Calculated properties

DFT (r2SCAN) gives B3AlAs4 [Amm2] a density of 4.645 g/cm³, a ⟨dNN⟩ of 2.132 Å, a cell length a of 3.531 Å, a lattice parameter b of 7.149 Å, a c of 10.17 Å and an avg. NN distance at the As site (4 neighbors) of 2.187 Å. hybrid DFT (HSE06) gives LaAlF6 [Fm-3m] (+1% uniaxial strain parallel to [110]) a density of 3.270 g/cm³, a ⟨dNN⟩ of 1.875 Å, a shortest F–neighbor distance in the first coordination shell of 1.809 Å, a maximum first-shell F–neighbour separation r_max of 1.811 Å and a mean lateral strain ε_lat of -0.405 %. r2SCAN+rVV10 predicts that Hf4WSe6Te4 [P3m1] has a density of 7.891 g/cm³, a ⟨dNN⟩ of 2.696 Å, a cell length a of 3.763 Å, a c of 32.30 Å and an avg. NN distance at the W site (6 neighbors) of 2.685 Å. DFT (r2SCAN) gives SrCaAsN [Cmcm] a density of 4.132 g/cm³, a ⟨dNN⟩ of 2.512 Å, a cell length a of 3.900 Å, a lattice parameter b of 19.05 Å, a c of 4.688 Å and an avg. NN distance at the As site (2 neighbors) of 2.648 Å. HSE06+D3 predicts that Ga4TeSeS2 [P1] has a density of 4.580 g/cm³, a ⟨dNN⟩ of 2.398 Å, a cell length a of 7.475 Å, a lattice parameter b of 7.480 Å, a c of 8.600 Å and an avg. NN distance at the Ga site (4 neighbors) of 2.445 Å. DFT-PBEsol gives Mg6TeSe5 [C2/m] a density of 4.374 g/cm³, a ⟨dNN⟩ of 2.726 Å, a cell length a of 20.30 Å, a lattice parameter b of 3.911 Å, a c of 6.777 Å and a lattice angle β of the conventional cell of 109.5 degrees. DFT (r2SCAN) predicts that L12 trinickel silicide (biaxially strained by -1% in the (110) plane) has a density of 8.255 g/cm³, a ⟨dNN⟩ of 2.425 Å, a shortest Si–neighbor distance in the first coordination shell of 2.425 Å, a maximum first-shell Si–neighbour separation r_max of 2.469 Å and an out-of-plane strain normal to (110) of 0.770 %. When unstrained Ni3Si (Pm-3m) is measured, the density is 7.87 g/cm³. DFT (r2SCAN) predicts that Cd5HgSSe5 [P3m1] has a density of 5.782 g/cm³, a ⟨dNN⟩ of 2.631 Å, a cell length a of 4.320 Å, a c of 21.14 Å and an avg. NN distance at the Hg site (4 neighbors) of 2.628 Å. DFT (r2SCAN) gives NiPbBr6 [R-3] a density of 5.387 g/cm³, a ⟨dNN⟩ of 2.483 Å, a cell length a of 6.539 Å, a c of 18.62 Å and an avg. NN distance at the Br site (2 neighbors) of 2.724 Å. DFT (r2SCAN) predicts that PbMgSSe [R-3m] has a density of 6.081 g/cm³, a ⟨dNN⟩ of 2.813 Å, a cell length a of 4.005 Å, a c of 40.41 Å and an avg. NN distance at the Mg site (6 neighbors) of 2.736 Å. DFT (r2SCAN) predicts that Zr3As4 [I-43d] (-2.4% uniaxial strain along [001]) has a density of 7.066 g/cm³, a ⟨dNN⟩ of 2.748 Å, a shortest As–neighbor distance in the first coordination shell of 2.738 Å, a maximum first-shell As–neighbour separation r_max of 3.107 Å and a mean lateral strain ε_lat of 0.677 %. DFT (r2SCAN) gives PbNi2F6 [P-31m] a density of 5.753 g/cm³, a ⟨dNN⟩ of 2.055 Å, a cell length a of 5.259 Å, a c of 5.285 Å and an avg. NN distance at the Ni site (6 neighbors) of 2.004 Å.